DFT results

a-Al2O3 with a crystalline Zr3AlN4 metal gate, with 7 O/nm² at the interface was studied in r2SCAN (remark: a learned potential made the glass), where its work function of the parted electrode equals 4.990 eV.

P-6m2 GaSe(0001) on P63/mmc WSe2(0001) was studied in r2SCAN+rVV10, where its work of separation equals 0.26 J/m², its shortest distance across equals 3.65 Å and its interface dipole equals -0.01 eV.

Pnma GeSe(100) on P63/m Si3N4(10-10) was studied in r2SCAN+rVV10, where its work of separation equals 1.41 J/m², its shortest distance across equals 1.94 Å and its interface dipole equals -1.23 eV.

Pmmn Ag3Sn(001) on P-3m1 HfS2(0001) was studied in r2SCAN+rVV10, where its shortest distance across equals 2.62 Å and its interface dipole equals -0.84 eV.

Nb(110) on Mo-ended Mo2B(001) (CuAl2 structure) was studied in r2SCAN+rVV10, where its spacing equals 2.28 Å.

P-43m Cu3TaSe4(100) on I-42d SiO2(001) was studied in r2SCAN+rVV10 with HSE06 band edges, where its valence offset (film less substrate) equals 3.53 eV and its conduction offset (film less substrate) equals -1.90 eV.

Within r2SCAN+rVV10, SrBr2(110) on CdCN2(01-12) is found to have a work of separation of 0.47 J/m², a shortest distance across of 2.55 Å and an interface dipole of -0.64 eV.

Within r2SCAN+rVV10, Mo5Si3(101) on ScAl3N4(010) [wurtzite (11-20)] is found to have a shortest distance across of 1.77 Å and an interface dipole of 1.38 eV.

the β-Al1.25In0.25Ga0.5O3/β-AlGaO3 heterojunction, (001) orientation, at the in-plane lattice constant of β-Al1.25In0.25Ga0.5O3 was studied in a dielectric-dependent hybrid with spin–orbit coupling, where its electron barrier from the first layer into the second equals 0.267 eV, its computed first layer's gap equals 5.997 eV and its computed second layer's gap equals 6.187 eV.

Within r2SCAN+rVV10, Tb(10-10) on TiS3(001) is found to have a shortest distance across of 2.59 Å and an interface dipole of -1.38 eV.

Within r2SCAN, a-ZrO2 with a crystalline HfMoN2 metal gate, with 4.5 O/nm² at the interface (remark: a learned potential made the glass) is found to have a work function of the parted electrode of 5.838 eV.

a-Al2O3 with a crystalline Hf3TaC4 metal gate, with 7 O/nm² at the interface was studied in r2SCAN (remark: a learned potential made the glass; this method failed its lab check), where its effective work function equals 3.999 eV.

B in place of Si at the interface of SiO2 on Si(001), graded model (1.69×10¹⁴ per cm²) was studied in HSE06 (remark: a nearly equal site gives another shift; includes band bending; an idealized interface; this method failed its lab check), where its potential step from the dopant (rise of SiO2's bands against Si's) equals 0.61 eV.

TaB2(0001) on CuBr(110) was studied in r2SCAN+rVV10 (remark: this method failed a lab check: work of separation), where its work of separation equals 2.34 J/m².

Within r2SCAN+rVV10, Os(0001) on KCl(001) (rock salt structure) (remark: this method failed a lab check: a work of adhesion's change between two substrates) is found to have a work of separation of 0.43 J/m², a work of adhesion (at most twice the metal's surface energy) of 0.43 J/m² and a contact angle of 152 degrees.

Within r2SCAN+rVV10, Pt(111) in contact with CaWO4(112) (remark: this method failed a lab check: a work of adhesion's change between two substrates) is found to have a work of separation of 0.68 J/m², a work of adhesion (at most twice the metal's surface energy) of 0.68 J/m² and a contact angle of 133 degrees.

Within r2SCAN+rVV10, B(01-12) on BeSe(110) is found to have a work of separation of 1.63 J/m², a shortest distance across of 1.81 Å and an interface dipole of 0.48 eV.

AlAs0.6875P0.3125/In0.625Al0.375P on GaP0.8125Sb0.1875(001) was studied in HSE06 with spin–orbit coupling, where its electron barrier from the first layer into the second equals 0.171 eV, its hole barrier from the first layer into the second equals -0.077 eV, its computed first layer's gap equals 1.947 eV and its computed second layer's gap equals 2.041 eV.

Within r2SCAN+rVV10, Co2AlSi2(11-20) on PbZrO3(100) (remark: this method failed a lab check: work of separation) is found to have a work of separation of 0.95 J/m².

TiH2 on 6H-SiC(000-1) was studied in r2SCAN, where its interface energy equals 0.67 J/m².

Within r2SCAN+rVV10 with HSE06 band edges, a TbHg(111)/Ca5P3O12F(0001) Schottky contact (remark: this method failed a lab check: a barrier's change between two metals on one substrate; 4f levels left out) is found to have an electron barrier of 2.50 eV and a hole barrier of 5.05 eV.

amorphous B0.5Zr0.5O1.07N0.46 on 4H-SiC was studied in r2SCAN with hybrid band edges (remark: a learned potential made the glass; this method failed a lab check: barrier for electrons), where its electron barrier equals 0.446 eV.

Hf2Si(211) on InSe(0001) [P-6m2] was studied in r2SCAN+rVV10, where its shortest distance across equals 2.43 Å and its interface dipole equals -0.94 eV.

Within r2SCAN+rVV10 with HSE06 band edges, TiPtGe(100) covered by AlGaAs2(100) [zincblende (110)] is found to have a valence offset (film less substrate) of -0.30 eV and a conduction offset (film less substrate) of -0.05 eV.